DFT results

Task: estimate the r²SCANh result for HgZnS2 in I-42d.
Answer: static permittivity 14

Q: What does r²SCANh give for rhombohedral Rb8AuIn11 in R-3c?
A: The net moment is 0.0 μB per atom.

Q: What does r2SCAN meta-GGA give for the (101) β-Ta surface in P42/mnm?
A: The surface energy is 2.7 J/m².
When Ta (bcc, Im-3m) is measured, the mean surface energy is 2.9 J/m² (best value, extrapolated to 0 K).

Task: estimate the Boltzmann equation in r²SCAN+U result for tetragonal AlTiTaO6 in P42nm (temperature: 300).
Answer: mean lattice thermal conductivity at 300 K by the Boltzmann equation in r2SCAN+U 3.65 W/(m K), lattice thermal conductivity in its worst direction at 300 K by the Boltzmann equation in r2SCAN+U 3.63 W/(m K), ratio of the best direction's lattice thermal conductivity to the worst's at 300 K by the Boltzmann equation in r2SCAN+U 1.01, mean width of the phonons, as a share of their frequency, at 300 K by the Boltzmann equation in r2SCAN+U 4.65 % and share of the lattice thermal conductivity that is tunnelling between modes at 300 K by the Boltzmann equation in r2SCAN+U 21.28 %